DFT results

At the r2SCAN ΔSCF on r2SCAN+rVV10 geometries level, a Cl atom (in Cl3Hf; bonded to Hf, and to Hf of the surface) of reacted HfCl4 (split into Cl3Hf (on Hf and O) and Cl (on Hf)) on bare amorphous HfO2 (coverage 0.84 per nm²) (remark: its lab check passed, but had no case like this; one small patch, and a learned potential made the glass; other products may be lower) shows a Cl 2p3/2 binding energy (referenced to the vacuum level of the adsorbate-free surface, calibrated to one measured line) of 205.02 eV.